Crystal; System; Method; Shortest bond length from Mo to the ligand's phenolic O [Å]; Longest bond length from Mo to the ligand's phenolic O [Å]; Shortest Mo–O(hydroxide) distance [Å]; Length of the longest molybdenum–hydroxide bond [Å]; Shortest molybdenum–water bond length [Å]; max. molybdenum–water bond length r(Mo–Ow) [Å]
[Mo(C6H4O2)(OH)2(H2O)2](aq); "distorted octahedral, triplet, ligand bound by 2 phenolic O; ligand, in any protonation state: catecholate"; B3LYP-D4/C-PCM with no outer waters; 1.993; 2.031; 1.918; 1.951; 2.210; 2.302